## Ga2Al3BAs6 (No. 8), neutral aluminum self-interstitial (Al(i)), 72-atom cell
DFT (PBEsol) results
net spin moment of the cell: 1 μB
largest spin moment on one atom: 0.078 μB